Compound, Space group, Case, Theory, Remark, Result
TiIn7, Fm-3m, -, hybrid DFT (HSE06), -, electronic density of states near the Fermi level (within about 0.2 eV) 0.615 states/eV per atom; elastic stiffness constant C11 75.43 GPa; elastic stiffness constant C12 47.05 GPa
C10H6Br2AgI4N2, P-1, 3 GPa, r2SCAN+D3(BJ), "doubtful: the average over energy may be far from the value at the Fermi level itself, and can even change the other way", electronic density of states near the Fermi level (within about 0.4 eV) 0.118 states/eV per atom
HgS2TeZn2, I-4m2, 6 GPa, DFT-PBEsol, -, me* 0.09 m0
Ba2MnO3, P-3m1, at 8 GPa, HSE03, -, computed VBM–CBM gap 2.02 eV